| Crystal | Space group | Case | Method | Remark | Result |
|---|---|---|---|---|---|
| wurtzite GaN | - | B_Ga-B_Ga pair, charge +1, C1 symmetry, local vibrational mode: the 10th highest of 13 found about its light atoms, in a phonon gap | r2SCAN | further local modes may be missing | KE(N)/KE(mode) for N at 1.52 Å from defect B (higher ratio of 2 such atoms) 0.26; proportion of the vibrational mode's kinetic energy carried by an N neighbour 1.52 Å away from the B of the defect (lesser share of 2 such neighbours) 0.23; E_kin(atom)/E_kin(mode) for the defect B closer to its nearest N 0.19; fraction of the mode's kinetic energy on one N atom 1.53 Å from the defect B atom 0.12 |
| 4H-SiC | P63mc | Cl on C's site next to P on Si's site, 4H polytype, charge 0, Cs symmetry, local vibrational mode: the 3rd highest of 3, mostly of atoms other than the defect's P, in a phonon gap | r2SCAN | - | mode kinetic energy fraction on the defect P 0.04 |
| 2H-WSe2 | P63/mmc | O on Se's site next to interstitial H, 2H polytype, at the measured lattice, charge +1, C3v symmetry, local vibrational mode: the 4th highest of 4, 2-fold degenerate | r2SCAN | - | mode kinetic energy fraction on the defect O 0.83; mode kinetic energy fraction on the defect H 0.11; kinetic energy fraction of the mode localized on a W neighbor at 2.19 Å from the defect O 0.02 |
| corundum (Al2O3) | - | C_O-Cu_i pair, charge 0, C1 symmetry, local vibrational mode: the highest of 2 | r2SCAN | - | mode kinetic energy fraction on the defect C 0.78; fraction of the mode's kinetic energy on one Al atom 1.89 Å from the defect C atom 0.07; fraction of the mode's kinetic energy on one Al atom 1.92 Å from the defect C atom 0.04; polar angle θ of the displacement relative to c (defect C) 46 ° |